{"compound": "Zr₂CSn MAX phase", "method": "r²SCAN", "density of states within about 0.4 eV of the Fermi level [states/eV per atom]": 0.370}